Simulation summary

According to Boltzmann equation in the hybrid HSE06, with Te's mass set to 79, CuZnGaTe3 (No. 8) (temperature: 300, grain: 20, mass of: Te, mass: 79.0) has a direction-averaged κL (20 nm grains, 300 K, HSE06 phonon BTE, one element's mass modified) of 1.93 W/(m K).